DFT-PBE predicts that HfNb3N4 in Pm-3m has an atomic volume of 11.0 Å³/atom.

DFT (LDA) predicts that LiPt2Sn in Fm-3m, no. 225 has an atomic volume of 15.2 Å³/atom.